{"compound": "ZrPtPdIn", "space_group": "Imm2", "method": "DFT (PBEsol)", "density of electronic states g(E) within roughly 0.4 eV on either side of the Fermi level [states/eV per atom]": 0.574, "highest Gamma-point phonon wavenumber of the calculated cell [1/cm]": 189.2}
{"compound": "Sr4TeSe3", "space_group": "R-3m, #166", "method": "optPBE-vdW", "calculated direct gap E_g,dir [eV]": 2.421}
{"compound": "Cu2HgSnSe2Te2", "space_group": "Fmm2", "system": "+1% uniaxial strain along [010], other dimensions held", "method": "DFT (PBEsol)", "lowest optical phonon frequency at Γ (imaginary shown as negative) [1/cm]": 33.69}
{"compound": "Zn3Hg2Se4Te", "space_group": "R3m, #160", "system": "at 8 GPa", "method": "DFT (PBEsol)", "atomic volume [Å³/atom]": 23.2}